Formula & System & Functional & Remark & Transition level above valence band of 4H-SiC (+2/+1) [eV] & Transition level below conduction band of 4H-SiC (+2/+1) [eV] & Transition level above valence band of amorphous SiO2 (+2/+1) [eV] & Transition level below conduction band of amorphous SiO2 (+2/+1) [eV] & Transition level above valence band of 4H-SiC (+1/0) [eV] & Transition level below conduction band of 4H-SiC (+1/0) [eV] \\
\hline
interstitially incorporated C close to where the SiO$_{2}$ film meets the 4H-SiC(11-20) substrate & 6.3 Å into 4H-SiC from interface 2, bonded to 1 C + 2 Si at charge +2 and to 1 C + 3 Si at charge -2 & HSE & one site in one model; this method missed its lab check & 0.90 & 2.23 & 3.04 & 4.44 & 1.60 & 1.53 \\